compound & symmetry & system & method & remark & substitution energy [eV] \\
\hline
TaNbC2 & P-3m1 & B substituting for C (next to 4 Nb and 1 Ta), 1 in 16 & optB88-vdW & doubtful: it includes the strain energy of another functional's geometry & 0.56 \\
Ca$_3$Mg$_7$Ag$_4$ & C2/m, no. 12 & $\mathrm{Pb_{Mg}}$ center (site 4 of 4), 1-in-21 replacement & r²SCAN+rVV10 & - & -0.41 \\
VPdNi4 & F-43m & Co substituting for Pd, 1 in 4 & PBEsol & - & 0.90 \\
W4Ag & I4/m & Mg substituting for Ag, 1 in 5 & PET-OMAD-S (machine-learned potential) & - & -0.68 \\
wolframite-type magnesium molybdate & - & $\mathrm{Pd_{Mg}}$ center, 1-in-4 replacement & r2SCAN & - & 6.12 \\
niobium(II) sulfide & P$\bar{3}$m1, no. 164 & $\mathrm{C_{S}}$ center, 1-in-18 replacement & r2SCAN & - & 1.57 \\
Si$_4$C$_3$Ge & Amm2, no. 38 & $\mathrm{Sb_{Ge}}$ center, 1-in-4 replacement & MS2 & doubtful: it includes the strain energy of another functional's geometry & 2.00 \\
Ag$_2$PbBr$_4$ & C2/m, no. 12 & $\mathrm{S_{Br}}$ center (2-fold site), 1-in-16 replacement & HSE06 & doubtful: it includes the strain energy of another functional's geometry & 2.09 \\
MnCo$_2$Si & P4/mmm, no. 123 & $\mathrm{As_{Si}}$ center, 1-in-8 replacement & MACE-MPA-0 (machine-learned potential) & - & 1.21 \\
Sr$_2$LaInTe$_4$ & P2/m, no. 10 & $\mathrm{Sb_{Te}}$ center (next to 2 In, 1 La and 3 Sr), 1-in-16 replacement & r²SCAN+D3(BJ) & doubtful: it includes the strain energy of another functional's geometry & 1.66 \\
Pt$_3$Al & P4/mbm, no. 127 & $\mathrm{Ga_{Pt}}$ center (site 2 of 3), 1-in-24 replacement & HSE06 & - & -1.04 \\
Cu$_2$Te$_2$O$_5$Cl$_2$ & P$\bar{4}$, no. 81 & $\mathrm{Br_{Cl}}$ center, 1-in-8 replacement & BEEF-vdW & not the ground state; doubtful: it includes the strain energy of another functional's geometry & 0.30 \\